DFT results

In4AlP3SbAs (Cm) by MACE-MPA-0 (machine-learned potential) => Voigt–Reuss–Hill shear modulus 26.07 GPa, E_VRH 68.57 GPa, highest Γ-point phonon frequency of the simulation cell 351.5 cm⁻¹, mixing energy relative to In₄AlP₃As₂ and In₄AlP₃Sb₂ in the Imm2 structure 2.477 meV/atom, polycrystalline Poisson's ratio ν (Hill average) 0.315, empirical-model Hv 3.936 GPa
tetragonal ZnAgAu₂Sc₂Mg₂ (P4̄m2), Au_Zn× defect, calculated in a cell of 32 atoms by HSE06 => density of states within about 0.4 eV of the Fermi energy 0.434 states/eV per atom
tetragonal ZnRh₃La₂P₄ (P4̄m2), V_P× defect (site 2 of 3), calculated in a cell of 30 atoms by r2SCAN+SOC => density of states within about 0.4 eV of the Fermi energy 0.388 states/eV per atom
GaS (R-3m), V substituting for S, 12.5% V by r2SCAN+D3(BJ) (remark: doubtful: the moment doesn't fit the electron count, so bands are partly filled on this k-mesh) => computed energy gap between occupied and unoccupied states 0.000 eV
orthorhombic IrZrSi (Pnma) by HSE06 => density of states within about 0.4 eV of the Fermi energy 0.424 states/eV per atom
monoclinic Ge₅Si₄C (Cm), V_Si× defect (site 3 of 4), supercell size: 30 atoms, reference: pure elements by PBEsol => formation energy E_f 0.65 eV
tetragonal Cu₂AuMg (I4/mmm), (100)-oriented surface, 3.9 Å thin film by HSEsol+SOC => electron work function 4.08 eV
ZrVGe (I4/mmm) by HSE06 => computed band gap Eg 0.00 eV
rhombohedral InCuGe₂O₆ (R3), Cd_Cu defect, 1-in-4 replacement by r²SCAN => energy of substitution -0.74 eV
Ba3NiGe2O8 (P-3m1), N substituting for O (5-fold site), 1 in 16 by DSH => computed energy gap between occupied and unoccupied states 2.735 eV, total spin moment ms of the cell 5 μ_B, largest local spin magnetic moment μ_spin 1.865 μ_B
half-Heusler RhHfAs, Sc_Hf defect, 1-in-8 replacement by HSE06 (remark: doubtful: it includes the strain energy of another functional's geometry) => energy of substitution 0.24 eV
Ti5MoCo4 (P4/mmm), Hf substituting for Ti (site 2 of 3), 1 in 20 by MACE-MPA-0 (machine-learned potential) => energy of substitution 0.06 eV
tetragonal MnPd₂Te₄ (I4₁/amd), Sb_Te defect, 1-in-16 replacement by optB86b-vdW (remark: doubtful: it includes the strain energy of another functional's geometry) => energy of substitution 0.22 eV
orthorhombic Ag₃SeF₂ (Immm) by r²SCAN => computed band gap Eg 0.00 eV
hexagonal AlZn₄Pt₂Si (P6̄m2) by PET-OMAD-S (machine-learned potential) => enthalpy of formation -0.45 eV per atom
RbNaZnS2 (C2/c) by PET-MAD-S 1.6+D3(BJ) (machine-learned potential) => cell volume per atom 24.8 Å³ per atom
chalcopyrite SnZnAs₂, vanadium on the Sn site, 1-in-8 replacement by HSE06 => computed energy gap between occupied and unoccupied states 0.535 eV, total spin moment ms of the cell 1 μ_B, largest local spin magnetic moment μ_spin 1.391 μ_B
hexagonal SnTi₂ (P6₃/mmc) by r²SCAN (remark: doubtful: the cells may be in different spin or electronic states, so their differences needn't come from the stated change) => density of states within about 0.4 eV of the Fermi energy 0.744 states/eV per atom
VPd5Cu4 (P4/mmm) by EV93 => density of states within about 0.2 eV of the Fermi energy 0.538 states/eV per atom, spin polarization around the Fermi energy 26.44 %, largest local spin magnetic moment μ_spin 1.411 μ_B
monoclinic Mo₂SeTe₃ (C2/m), two-dimensional (2D) nanosheet, layer count 1 by HSE12 => computed minimum direct band gap 1.736 eV
triclinic Al₄Ga₄NP₇ (P1), Cd_Ga defect (site 1 of 4), 1-in-8 replacement by PBEsol (remark: doubtful: it relaxed to a cell whose proportions differ from the given one's by over 8%) => energy of substitution 1.56 eV
orthorhombic CdS (Pmmn), As_S defect (site 1 of 2), 1-in-12 replacement by r2SCAN+rVV10 (remark: doubtful: the moment doesn't fit the electron count, so bands are partly filled on this k-mesh) => total spin moment ms of the cell 0.775 μ_B, largest local spin magnetic moment μ_spin 0.236 μ_B
fct PtCo, Cr_Pt defect, 12.5% Cr-doped by r²SCAN => unit-cell edge length a 2.662 Å, cell parameter along the c axis 3.754 Å, mean dopant–neighbour distance over the 12 closest atoms 2.642 Å, volume change per atom -0.235 %
hexagonal Mg₄Ca₃ (P6₃/m), (0001)-oriented surface, 8.2 Å thin film by AM05 => density of states within about 0.2 eV of the Fermi energy 0.910 states/eV per atom
Nb3Ir4Zn (P4/mmm), (110) surface, 6.1 Å film by r²SCAN => electron work function 4.63 eV
ScVP2O8 (C2/m) by PBEsol => largest local spin magnetic moment μ_spin 1.562 μ_B
hexagonal CdO (P6₃/m), (0001)-oriented surface, 3.7 Å thin film by vdW-DF2 (remark: doubtful: it includes the strain energy of another functional's geometry) => surface energy σ 0.64 J m⁻² [experimental value: CdO (Fm-3m): mean surface energy = 0.5 J/m² (rough surface enthalpy from heat of dissolution of powder, heat of solution calorimetry)]
cubic W₃Nb (Fm3̄m), (110)-oriented surface, 6.7 Å thin film by MS-PBEl => electron work function 4.68 eV
MgY2Ga2 (P4/mbm), (100) surface, 14.6 Å film by HSE06 => density of states within about 0.2 eV of the Fermi energy 0.582 states/eV per atom
hexagonal Ni₃Mn (P6₃/mmc) by PBEsol+SOC => density of states within about 0.2 eV of the Fermi energy 1.278 states/eV per atom, largest local spin magnetic moment μ_spin 3.185 μ_B, magnitude of the largest atomic orbital magnetic moment 0.031 μ_B [experimental value: Ni3Mn (Cu3Au type, ordered, Pm-3m): ordered moment = 3.18 μB (for Mn, 298 K, neutron diffraction)]
tetragonal Sc₃Mg₅ (I4/mmm) by HSE06 => density of states within about 0.2 eV of the Fermi energy 0.553 states/eV per atom
BeNa2SiSe4 (I-4) by MVS => CBM effective mass 2.82 m_e